With PBEsol, we obtain for randomly distributed N interstitials in Ta (elemental tantalum) [Im$\bar{3}$m] (defect-to-lattice-site ratio 3.0:100) a root-mean-square displacement of the atoms from their lattice sites of 0.12 Å, a largest principal strain against the perfect crystal at equal volume (in any cell, uncertain by up to 2 points) of 0.8 % and a mean number of Ta neighbors of an interstitial of 6.